First-principles data

Q: What does CHGNet 0.3.0 (machine-learned potential) give for CsInI₃ in R3̄ (biaxial ε∥ = -0.75%, (0001) plane)?
A: The mean atomic volume is 51.5 Å³ per atom.

Task: estimate the revTPSS result for B2 IrAl in Pm3̄m (P = 16 GPa).
Answer: density of states N(E) averaged over approximately EF ± 0.2 eV 0.224 states/eV per atom and mean carrier speed at the Fermi energy 5.004 10⁵ m/s